First-principles data

Q: What does r2SCAN give for the magnesium copper oxide Mg5CuO6 (Cmmm) (at 5 GPa)?
A: The atomic volume is 9 A^3/atom.

Q: What does PBEsol give for the hafnium nitride Hf2N (P4_2/mnm) (-1% biaxial strain in the (001) plane)?
A: The atomic volume is 15 A^3/atom.

Q: What does r2SCAN+rVV10 give for ordered Zn0.5Hg0.5I2 (P-4m2)?
A: The atomic volume is 38 A^3/atom.

Task: estimate the PBEsol result for wurtzite-derived MgGeN2 (-0.75% biaxial strain in the (001) plane).
Answer: atomic volume 12 A^3/atom